{"compound": "Sc1 Si1 Te3", "space_group": "P-31m, #162", "system": "absolute temperature 600 K", "method": "r²SCAN+rVV10", "median vg of heat-carrying phonons along the direction of lowest κ [km/s]": 1.1, "median τ of heat-carrying phonons along the direction of lowest κ [ps]": 21}
{"compound": "Se3 Ta1", "space_group": "P21/m, #11", "system": "absolute temperature 600 K", "method": "r²SCAN+rVV10", "κ-weighted median phonon group velocity for transport along the most conductive direction [km/s]": 1.6, "median lifetime of the phonons responsible for heat conduction along the easiest heat-flow direction [ps]": 8.6}
{"compound": "Ba2 Cl1 In1 O3", "space_group": "P4/nmm, #129", "system": "absolute temperature 300 K", "method": "r²SCAN", "κ-weighted median phonon group velocity for transport along the most conductive direction [km/s]": 1.9, "median lifetime of the phonons responsible for heat conduction along the easiest heat-flow direction [ps]": 7.6}
{"compound": "Pt2 Rb1 S3", "space_group": "R-3m, #166", "system": "absolute temperature 600 K", "method": "r²SCAN", "median vg of heat-carrying phonons along the direction of lowest κ [km/s]": 1.1, "median τ of heat-carrying phonons along the direction of lowest κ [ps]": 10}
{"compound": "Ni2 P2 S3 Se3", "space_group": "P1, #1", "system": "absolute temperature 300 K", "method": "r²SCAN+rVV10", "median vg of heat-carrying phonons along the direction of lowest κ [km/s]": 1.7, "median τ of heat-carrying phonons along the direction of lowest κ [ps]": 63}
{"compound": "Ag1 Al1 F6 Ni1", "space_group": "P-31c, #163", "system": "absolute temperature 300 K", "method": "r²SCAN+U", "κ-weighted median phonon group velocity for transport along the most conductive direction [km/s]": 1.6, "median lifetime of the phonons responsible for heat conduction along the easiest heat-flow direction [ps]": 3.6}
{"compound": "BaMg2(AsO4)2", "space_group": "R-3", "system": "at 300 K", "method": "r²SCAN", "median vg of heat-carrying phonons along the direction of lowest κ [km/s]": 1.5, "median τ of heat-carrying phonons along the direction of lowest κ [ps]": 8.9}
{"compound": "Pt2SeS3", "space_group": "C2/m", "system": "at 300 K", "method": "r²SCAN+rVV10", "κ-weighted median phonon group velocity for transport along the most conductive direction [km/s]": 2.4, "median lifetime of the phonons responsible for heat conduction along the easiest heat-flow direction [ps]": 62}